* orthorhombic MnCoB2 in Amm2, orthorhombic: DFT-r2SCAN colour CIELAB (L*) 77, colour CIELAB (a*) 0.00, colour CIELAB (b*) 3, colour CIELAB (C*) 3
* HfCo4Ga in F-43m: DFT-r2SCAN colour CIELAB (L*) 82, colour CIELAB (a*) 2, colour CIELAB (b*) 5, colour CIELAB (C*) 5
* monoclinic Sc4Sb2PSe in P2/m, monoclinic: DFT-r2SCAN colour CIELAB (L*) 68, colour CIELAB (a*) 0.00, colour CIELAB (b*) -5, colour CIELAB (C*) 5
* monoclinic Ca3RhC4 in C2/m, monoclinic: DFT-r2SCAN colour CIELAB (L*) 60, colour CIELAB (a*) 6, colour CIELAB (b*) -7, colour CIELAB (C*) 9
* hexagonal MgRh6P4 in P-6m2, hexagonal: DFT-r2SCAN colour CIELAB (L*) 73, colour CIELAB (a*) 3, colour CIELAB (b*) -1, colour CIELAB (C*) 3
* tetragonal Mg4Pd15Bi in P4/mmm, tetragonal: DFT-r2SCAN colour CIELAB (L*) 82, colour CIELAB (a*) 1, colour CIELAB (b*) 0.00, colour CIELAB (C*) 1
* tetragonal ScCoPt2 in P4/mmm, tetragonal: DFT-r2SCAN colour CIELAB (L*) 80, colour CIELAB (a*) 0.00, colour CIELAB (b*) -4, colour CIELAB (C*) 4
* trigonal LaAuSb in P3m1, trigonal: r²SCAN+rVV10 colour CIELAB (L*) 73, colour CIELAB (a*) 2, colour CIELAB (b*) 4, colour CIELAB (C*) 4